First-principles data

Ni3Ga with 6% Si for Ga; our DFT code (PBE); γ_APB (glide plane) 114 mJ/m²; anti-phase boundary (APB) energy on the cross-slip plane 36 mJ/m²; solute-induced Δa/a₀ -0.513 %
Al3Li with 3.2% Be substituted for Li; VASP (PBEsol), unrelaxed; γ_APB (glide plane) 104 mJ/m²; anti-phase boundary (APB) energy on the cross-slip plane 120 mJ/m²; solute-induced Δa/a₀ -0.439 %